{"formula": "bare Cu(111)", "case": "ordered monolayer of the carboxylic acid C19H38O2 (R-COOH → RCOO* + ½ H2, R = octadecyl), 3.64 molecules per nm², 1 per cell", "xc": "r2SCAN+rVV10 on rev-vdW-DF2 geometries", "remark": "this kind of calculation missed its lab check; such changes were mostly too negative", "work-function modification Δϕ due to the coating [eV]": -0.96}